Computed values

| compound | space group | case | functional | result |
|---|---|---|---|---|
| LaGa6Al | P4/mmm | Ni substituting for Al, 1 in 4 | HSE06 | density of states within about 0.4 eV of the Fermi level 0.303 states/eV per atom |
| A15 trimolybdenum silicide | Pm-3n | Bi replacing Mo, substitution level 1/24 | HSE12s | density of states within about 0.4 eV of the Fermi level 0.427 states/eV per atom |
| Hf4VS9Te | P3m1 | - | rVV10 | density of states within about 0.4 eV of the Fermi level 0.264 states/eV per atom; spin polarisation near the Fermi level 48.78 %; largest spin moment on one atom 1.238 μB |
| monoclinic PtYSi2 | P2_1/m | neutral missing Si atom (4-fold site), supercell size: 32 atoms | optB86b-vdW | density of states within about 0.4 eV of the Fermi level 0.393 states/eV per atom |
| Zr2PdNiGe4 | Pm | Sb substituting for Ge (next to 3 Ge, 2 Ni, 2 Pd and 2 Zr), 1 in 16 | r2SCAN | density of states within about 0.4 eV of the Fermi level 0.381 states/eV per atom |
| Pd5Au2Ag | Pbam | neutral Au vacancy, 32-atom cell | r2SCAN | density of states within about 0.4 eV of the Fermi level 1.007 states/eV per atom |
| hR24-tungsten triboride | - | C replacing B, substitution level 1/24 | LDA | density of states within about 0.4 eV of the Fermi level 0.133 states/eV per atom |
| A15 AlMo3 | Pm-3n | W replacing Al, substitution level 1/8 | HSEsol | density of states within about 0.4 eV of the Fermi level 0.399 states/eV per atom |